Calculated properties

Crystal, Symmetry, Method, Remark, Result
Al₄(P₂S₆)₃, C2, r2SCAN+rVV10, -, "κL along a at 300 K (BTE, r2SCAN) 7.91 W/m-K; κph(300 K) parallel to b from the Peierls–Boltzmann equation at the r²SCAN level 7.92 W/m-K; lattice contribution to the c-axis thermal conductivity at 300 K from Boltzmann transport theory at the r2SCAN level 2.51 W/m-K; phonon mean free path at 50% cumulative lattice thermal conductivity at 300 K (BTE, r2SCAN) 81.0 nm; direction-averaged phonon thermal conductivity of the isotopically pure crystal at 300 K from the Boltzmann transport equation with r2SCAN 5.96 W/m-K; τ_4ph⁻¹/τ_tot⁻¹ for heat-carrying modes (r2SCAN-BTE, T = 300 K) 3.8 %"
BeGa₂GeN₄, Pc, r²SCAN, -, "κL along a at 300 K (BTE, r2SCAN) 70.18 W/m-K; κph(300 K) parallel to b from the Peierls–Boltzmann equation at the r²SCAN level 61.86 W/m-K; lattice contribution to the c-axis thermal conductivity at 300 K from Boltzmann transport theory at the r2SCAN level 69.42 W/m-K; phonon mean free path at 50% cumulative lattice thermal conductivity at 300 K (BTE, r2SCAN) 284.2 nm; direction-averaged phonon thermal conductivity of the isotopically pure crystal at 300 K from the Boltzmann transport equation with r2SCAN 74.86 W/m-K; τ_4ph⁻¹/τ_tot⁻¹ for heat-carrying modes (r2SCAN-BTE, T = 300 K) 1.7 %"
YIn₁₁N₁₂, P3m1, r2SCAN+rVV10, "without scattering by electrons; metallic, and in good metals electrons carry most of the heat; the lattice part leaves out scattering by electrons, so may be too high", "κL along a at 300 K (BTE, r2SCAN) 59.74 W/m-K; κph(300 K) parallel to b from the Peierls–Boltzmann equation at the r²SCAN level 59.74 W/m-K; lattice contribution to the c-axis thermal conductivity at 300 K from Boltzmann transport theory at the r2SCAN level 30.95 W/m-K; direction-averaged phonon thermal conductivity of the isotopically pure crystal at 300 K from the Boltzmann transport equation with r2SCAN 50.54 W/m-K; max. principal κL (300 K, BTE, r2SCAN) 59.74 W/m-K"
zinc-blende MgSe, F-43m, r2SCAN+rVV10, -, "κL along a at 300 K (BTE, r2SCAN) 25.40 W/m-K; κph(300 K) parallel to b from the Peierls–Boltzmann equation at the r²SCAN level 25.40 W/m-K; lattice contribution to the c-axis thermal conductivity at 300 K from Boltzmann transport theory at the r2SCAN level 25.40 W/m-K; phonon mean free path at 50% cumulative lattice thermal conductivity at 300 K (BTE, r2SCAN) 84.0 nm; direction-averaged phonon thermal conductivity of the isotopically pure crystal at 300 K from the Boltzmann transport equation with r2SCAN 27.94 W/m-K; relative weight of four-phonon processes in the scattering of heat-conducting phonons at 300 K from r2SCAN with van der Waals interactions 16 %"
InAsS₄, I4̄, r2SCAN+rVV10, -, "κL along a at 300 K (BTE, r2SCAN) 2.19 W/m-K; κph(300 K) parallel to b from the Peierls–Boltzmann equation at the r²SCAN level 2.19 W/m-K; lattice contribution to the c-axis thermal conductivity at 300 K from Boltzmann transport theory at the r2SCAN level 3.37 W/m-K; phonon mean free path at 50% cumulative lattice thermal conductivity at 300 K (BTE, r2SCAN) 32.9 nm; direction-averaged phonon thermal conductivity of the isotopically pure crystal at 300 K from the Boltzmann transport equation with r2SCAN 2.60 W/m-K; τ_4ph⁻¹/τ_tot⁻¹ for heat-carrying modes (r2SCAN-BTE, T = 300 K) 12.0 %"
CdGeAsP, I2₁2₁2₁, r²SCAN, -, "κL along a at 300 K (BTE, r2SCAN) 8.38 W/m-K; κph(300 K) parallel to b from the Peierls–Boltzmann equation at the r²SCAN level 8.66 W/m-K; lattice contribution to the c-axis thermal conductivity at 300 K from Boltzmann transport theory at the r2SCAN level 7.91 W/m-K; phonon mean free path at 50% cumulative lattice thermal conductivity at 300 K (BTE, r2SCAN) 239.8 nm; direction-averaged phonon thermal conductivity of the isotopically pure crystal at 300 K from the Boltzmann transport equation with r2SCAN 8.47 W/m-K; τ_4ph⁻¹/τ_tot⁻¹ for heat-carrying modes (r2SCAN-BTE, T = 300 K) 11.9 %"
MgSnAsP, I2₁2₁2₁, r2SCAN+rVV10, -, "κL along a at 300 K (BTE, r2SCAN) 12.28 W/m-K; κph(300 K) parallel to b from the Peierls–Boltzmann equation at the r²SCAN level 12.83 W/m-K; lattice contribution to the c-axis thermal conductivity at 300 K from Boltzmann transport theory at the r2SCAN level 13.13 W/m-K; phonon mean free path at 50% cumulative lattice thermal conductivity at 300 K (BTE, r2SCAN) 204.4 nm; direction-averaged phonon thermal conductivity of the isotopically pure crystal at 300 K from the Boltzmann transport equation with r2SCAN 13.13 W/m-K; τ_4ph⁻¹/τ_tot⁻¹ for heat-carrying modes (r2SCAN-BTE, T = 300 K) 8.9 %"
Be2Sn2As3P, C2, r²SCAN, -, "κL along a at 300 K (BTE, r2SCAN) 23.48 W/m-K; κph(300 K) parallel to b from the Peierls–Boltzmann equation at the r²SCAN level 24.75 W/m-K; lattice contribution to the c-axis thermal conductivity at 300 K from Boltzmann transport theory at the r2SCAN level 24.61 W/m-K; phonon mean free path at 50% cumulative lattice thermal conductivity at 300 K (BTE, r2SCAN) 358.7 nm; direction-averaged phonon thermal conductivity of the isotopically pure crystal at 300 K from the Boltzmann transport equation with r2SCAN 25.82 W/m-K; τ_4ph⁻¹/τ_tot⁻¹ for heat-carrying modes (r2SCAN-BTE, T = 300 K) 5.9 %"